Simulation summary

Crystal & Symmetry & Theory & Volume [Å³/atom] \\
\hline
rhombohedral B2EuO6Sn & R-3 & DFT (r2SCAN) & 11.9 \\